Computed values

r2SCAN+rVV10 gives Pd$_4$RuCo$_3$Si$_4$ (space group I$\bar{4}$2m, #121) (remark: doubtful: the cell and its end members may not have kept one structure) an energy of mixing ΔE$_{mix}$ (reference states: CoPdSi and RuPdSi, both in space group P4/nmm) of -11.01 meV/atom.